First-principles data

YMoSbO₇ (space group P-1) | r2SCAN+rVV10 | E_f: -2.5 eV/atom
Sr₄Tc₅O₁₅ (strontium technetium oxide) (space group R-3m) | r²SCAN | E_f: -2.3 eV/atom
Pb6CuTi5O17 (space group P4mm) | HSE06 | calculated VBM–CBM gap: 2.6 eV
Th5CdAs2Se2 (space group R-3m) | r2SCAN+rVV10 | magnetic moment per atom: 0.0 μB per atom
LaHg2 (space group P6/mmm), (0001) surface | r²SCAN | surface energy: 0.8 J/m^2
Sr₃La₃Al₃Ti₂ReO₁₈ (space group P1) | HSE06 | calculated direct band gap: 2.09 eV | mass density: 6.43 g/cm³ | energy above the convex hull of competing phases: 18 meV/atom
Ti₆Nb₃Mn₁₂AlSn₂ (space group P-3m1) | r²SCAN | calculated VBM–CBM gap: 0.0 eV
ScHf₂B₂ (scandium hafnium boride) (space group P4/mbm) | r²SCAN | mass density: 9.71 g/cm³ | energy above the convex hull of competing phases: 171 meV/atom | energy of cohesion: 6.30 eV/atom | DOS at the Fermi level: 0.58 per eV per atom
ordered GeSe₀.₈S₀.₂ (space group C2/m) | HSE06+D3 | magnetic moment per atom: 0.0 μB per atom
Bi₂SnO₆ (bismuth tin oxide) (space group P312) | r²SCAN | shear modulus μ: 58 GPa | Young's modulus (Y): 152 GPa
SrSc₂O₂ (strontium scandium oxide) (space group P4/nmm) | r²SCAN (remark: the magnetic order is undecided) | magnetic moment per atom: 0.0 μB per atom
intermetallic CoIrBe₂ (space group Fm-3m), no spin | r²SCAN | mean atomic volume: 10 Å³ per atom